{"compound": "TlNbO3", "space_group": "R3m", "system": "ion: O, by: vacancy, directions: 3", "method": "r2SCAN (on a learned potential's structures, which DFT didn't relax again where its forces were small, with any size correction from that potential's own relaxations)", "migration barrier Em for 3D O diffusion by the vacancy mechanism [eV]": 0.33}
{"compound": "AlTaN₂", "space_group": "P3m1", "method": "r²SCAN", "E_f [eV atom⁻¹]": -1.3}
{"compound": "Zr2Sn2SbTe", "space_group": "P4/nmm", "method": "r²SCAN", "crystallographic density Dx [g/cm3]": 7.64, "cohesive energy per atom [eV atom⁻¹]": 4.46, "electronic DOS g(EF) [per eV per atom]": 0.214}
{"compound": "YSc₂Co₁₂Ga₃", "space_group": "P6/mmm", "method": "r²SCAN", "crystallographic density Dx [g/cm3]": 7.36, "formation energy with respect to competing phases [meV atom⁻¹]": 59, "cohesive energy per atom [eV atom⁻¹]": 4.51, "electronic DOS g(EF) [per eV per atom]": 0.72}
{"compound": "CsBeSi3P5", "space_group": "C2/c", "method": "r2SCAN+rVV10", "rigidity modulus [GPa]": 35, "elastic modulus [GPa]": 87}
{"compound": "La₅YO₈(NO₃)₂", "space_group": "P-1", "method": "r²SCAN", "crystallographic density Dx [g/cm3]": 4.88, "formation energy with respect to competing phases [meV atom⁻¹]": 27, "cohesive energy per atom [eV atom⁻¹]": 5.99}
{"compound": "Zn₂PdO₄", "space_group": "P4₁22", "method": "HSE", "net spin moment [μ_B/atom]": 0.0}
{"compound": "TlScHfSe4", "space_group": "Pnma", "system": "(001) surface", "method": "the study of adsorption in HSE06 (starting from r2SCAN's structures)", "CO adsorption energy (HSE06) [eV]": -0.43}
{"compound": "Be₃Si₃B₂N₈", "space_group": "Pc", "method": "HSE", "volume [Å³ per atom]": 8}
{"compound": "VRh₆Zn₅", "space_group": "Cmmm", "method": "r²SCAN", "E_f [eV atom⁻¹]": -0.5}
{"compound": "clinopyroxene MgGeO3", "space_group": "C2/c", "method": "r2SCAN+rVV10, without spin-orbit coupling, over all directions", "effective mass of electrons [m₀]": 0.39}
{"compound": "CeZr6Sn16TcO48", "space_group": "C2/m", "method": "r²SCAN", "rigidity modulus [GPa]": 96, "elastic modulus [GPa]": 249}
{"compound": "In₂SbSeS", "space_group": "P-3m1", "method": "HSE", "calculated band gap [eV]": 0.5}
{"compound": "Y₂WC₂Se₂", "space_group": "I4/mmm", "method": "r²SCAN", "crystallographic density Dx [g/cm3]": 7.14, "formation energy with respect to competing phases [meV atom⁻¹]": 347, "cohesive energy per atom [eV atom⁻¹]": 6.11, "electronic DOS g(EF) [per eV per atom]": 0.33}
{"compound": "Zn4GaAl5S12", "space_group": "P1", "method": "HSE", "calculated minimum direct band gap [eV]": 4.02, "calculated band gap in the presence of spin-orbit coupling [eV]": 3.98, "crystallographic density Dx [g/cm3]": 2.94, "formation energy with respect to competing phases [meV atom⁻¹]": 49}
{"compound": "GeSi₇", "space_group": "I2₁3", "method": "r2SCAN+rVV10", "E_f [eV atom⁻¹]": 0.0}